DFT results

We ran r2SCAN+D4 on orthorhombic LiBi3O4I2 [Cmcm, no. 63] and found that its energy of formation is -1.35 eV per atom.
We ran r2SCAN on monoclinic RuPdSb6 [C2/m, no. 12] and found that its density is 7.58 g/cm³, its energy above competing phases is -48 meV/atom, its cohesive energy is 3.49 eV/atom and its states at Fermi level is 0.01 per eV per atom.
We ran r2SCAN on orthorhombic YOsSi [Pnma, no. 62] and found that its calculated band gap is 0.00 eV.
When tetragonal Zr2NbAl [P4_2/mmc, no. 131] is calculated with r2SCAN, the largest atomic moment is 0.08 μB, the magnetisation is 0.07 T, the size of the spin polarisation at Fermi level is 16 % and the lead of parallel spins over the best other order is 2 meV per magnetic atom.